Computed values

| Crystal | Symmetry | Case | Method | Result | experiment |
|---|---|---|---|---|---|
| tetragonal Cl₃K₄MnSb | P4/nmm | - | DFT (PBE) | ρ_calc 2.54 g/cm^3; formation energy ΔE_cp relative to the most competing phases 25 meV atom⁻¹; cohesive energy 3.00 eV per atom | - |
| monoclinic Au₂HgSnTe₄ | Pc | - | r2SCAN+rVV10 | ρ_calc 7.76 g/cm^3; formation energy ΔE_cp relative to the most competing phases 89 meV atom⁻¹; cohesive energy 2.79 eV per atom | - |
| ilmenite-type sodium manganese trichloride | - | - | r2SCAN+U | ρ_calc 2.62 g/cm^3; formation energy ΔE_cp relative to the most competing phases 3 meV atom⁻¹ | density 2.62 g/cm³ (ilmenite type, 293 K, immersion in toluene) |
| WFeB | P-62m | no spin | DFT (PBE) | ρ_calc 13.37 g/cm^3; cohesive energy 6.88 eV per atom; DOS at E_F 0.80 per eV per atom | - |
| tetragonal F₆FeMg | I4/mmm | - | r2SCAN+U | ρ_calc 2.91 g/cm^3 | - |
| monoclinic Cl₉Fe₂K₃ | Cm | - | r2SCAN+U+rVV10 | ρ_calc 2.64 g/cm^3 | - |
| tetragonal distrontium silicide | P4/nmm | - | DFT (PBE) | ρ_calc 3.22 g/cm^3; formation energy ΔE_cp relative to the most competing phases 88 meV atom⁻¹; cohesive energy 2.88 eV per atom | - |
| orthorhombic IrNpSi | Pnma | - | DFT (PBE) | ρ_calc 14.39 g/cm^3; formation energy ΔE_cp relative to the most competing phases 20 meV atom⁻¹; cohesive energy 6.30 eV per atom; DOS at E_F 1.17 per eV per atom | - |